r²SCAN+rVV10 gives Ru_2 on H-terminated Si(100)-(2×1), one H per dimer atom (most stable isomer identified, with any surface reaction) (remark: an atom lies within the surface; the lowest form lies wholly beneath the top layer; it reacts with the surface, and a lower structure may well be missing) a shortest Ru-Ru distance in the cluster of 2.82 Å.